Computed values

- Cl2H8MnN4 in C2/m, neutral Mn on the Cl site (Mn_Cl), 30 atoms per supercell: PBEsol total magnetic moment per cell 14 Bohr magnetons, maximum atom-resolved spin moment 4.279 Bohr magnetons
- Au2KRb3Sb2 in Pm, neutral missing K atom (v_K), 32 atoms per supercell: LDA (remark: doubtful) total magnetic moment per cell 0.295 Bohr magnetons, maximum atom-resolved spin moment 0.093 Bohr magnetons
- gurimite (Ba3O8V2), Hf at the vanadium position (Hf_V), site fraction 1/4: PBEsol total magnetic moment per cell 1 Bohr magnetons, maximum atom-resolved spin moment 0.333 Bohr magnetons
- beta-Cu3O8V2, W at the vanadium position (W_V), site fraction 1/4: r2SCAN (remark: not the ground state) total magnetic moment per cell 5 Bohr magnetons, maximum atom-resolved spin moment 0.637 Bohr magnetons
- Ba2TiSnO6 in Fm-3m, neutral H interstitial, 40-atom cell: PBEsol (remark: doubtful: the moment doesn't fit the electron count, so bands are partly filled on this k-mesh) total magnetic moment per cell 0.780 Bohr magnetons, maximum atom-resolved spin moment 0.190 Bohr magnetons
- Bi2Ge3O9 in P63/m, Sr substituting for Bi, 1 in 4: HLE17 total magnetic moment per cell 1.021 Bohr magnetons, maximum atom-resolved spin moment 0.189 Bohr magnetons
- InAlB2N4 in Pmm2, neutral Al vacancy, 32-atom cell: WC total magnetic moment per cell 1 Bohr magnetons, maximum atom-resolved spin moment 0.380 Bohr magnetons
- MgO2 in Pa-3, In substituting for Mg, 25% In: PBEsol total magnetic moment per cell 1 Bohr magnetons, maximum atom-resolved spin moment 0.458 Bohr magnetons
- LiRhSnZr in F-43m, neutral missing Rh atom (v_Rh), 32 atoms per supercell: r2SCAN+D3(BJ) total magnetic moment per cell 1 Bohr magnetons, maximum atom-resolved spin moment 0.069 Bohr magnetons
- Mg4O7Zn3 in Imm2, N at the O position (N_O) (site 4 of 7), 2.86% N doping: vdW-DF2 total magnetic moment per cell 0.999 Bohr magnetons, maximum atom-resolved spin moment 0.304 Bohr magnetons
- HfGeO4 in I41/a, Sr substituting for Hf, 1 in 4: r2SCAN total magnetic moment per cell 2 Bohr magnetons, maximum atom-resolved spin moment 0.273 Bohr magnetons
- Mg2S5Se3Zn6 in P3m1, Ga at the Zn position (Ga_Zn) (site 3 of 6), site fraction 1/18: r2SCAN (remark: doubtful: the moment doesn't fit the electron count, so bands are partly filled on this k-mesh) total magnetic moment per cell 0.875 Bohr magnetons, maximum atom-resolved spin moment 0.244 Bohr magnetons
- CoNi2Pd in I-4m2, neutral O in an interstitial position (O_i), 32 atoms per supercell: r2SCAN (remark: doubtful) total magnetic moment per cell 30.5 Bohr magnetons
- Ga3In5S3Se5 in P3m1, Hg at the Ga position (Hg_Ga) (site 2 of 3), 16.7% Hg doping: HSE06+D3(BJ) (remark: doubtful) total magnetic moment per cell 0.333 Bohr magnetons, maximum atom-resolved spin moment 0.110 Bohr magnetons
- InAl2P3 in R3, neutral P vacancy (site 1 of 4), 48-atom cell: PBEsol total magnetic moment per cell 1 Bohr magnetons, maximum atom-resolved spin moment 0.072 Bohr magnetons
- Ba2GeO6Zr in Fm-3m, neutral Cu in an interstitial position (Cu_i), 40 atoms per supercell: AM05+U (remark: doubtful) total magnetic moment per cell 0.004 Bohr magnetons, maximum atom-resolved spin moment 0.000 Bohr magnetons